First-principles data

Crystal; Symmetry; Method; Remark; Density of states within about 0.2 eV of the Fermi level [states/eV per atom]
hexagonal MgSc2N; P63/mmc, #194; HSEsol; doubtful: the k-mesh, or the interpolation on it, may be too coarse; 0.730
orthorhombic Ru2RhAl3; Cmmm, #65; hybrid DFT (HSE06); -; 0.303